Calculated properties

compound & space group & method & remark & H$_{2}$ dissociation TS energy (RPBE) [eV] \\
\hline
Ga$_{3}$Rh$_{10}$Ti$_{7}$(001) & No. 8 & RPBE & on the first side of (001), nearest to Ti, at a higher saddle than the lowest, with the bond at 0.91 Å & 0.15 \\